At the DFT (r2SCAN) level, CuPd6Co [P4/mmm] shows a Fermi-level density of states of 1.06 per eV per atom.

According to r²SCAN+rVV10 shifted to the HSE06 gap, PdHg2F4 [Immm] has a zero-frequency electronic refractive index of 1.99, an optical permittivity ε_opt of 3.97, a refractive index at 589 nm of 2.09, a birefringence Δn at long wavelengths of 0.445, a birefringence at 589 nm of 0.573 and a ν_d of 11.